r2SCAN+rVV10 run on magnesium- and hafnium-codoped wurtzite GaN, with 16.7% and 16.7% of cation sites occupied, respectively, (0001) film at 0% biaxial strain, one quasi-random Ga32Mg8Hf8N48 cell, single domain (remark: this method missed its lab check) finished: d33,f along the film normal = 6.58 pm/V